Calculated properties

Crystal & Space group & System & Functional & Lowest q = 0 optical phonon frequency ν$_{opt}$ (minus sign if imaginary) [cm⁻¹] \\
\hline
Na$_{2}$AcYS$_{4}$ & P2/m & P = 1.5 GPa & PBEsol & 59.85 \\
PbCd$_{4}$Se$_{5}$ & I$\bar{4}$ & - & PET-OMAD-S (machine-learned potential) & 30.68 \\